First-principles data

- ZrRe2O8, two-dimensional (2D) nanosheet: r2SCAN calculated VBM–CBM gap 0.00 eV